First-principles data

## triclinic AgTlSTe (P1, triclinic)
PET-OMat-S (machine-learned potential) results
K0: 37 GPa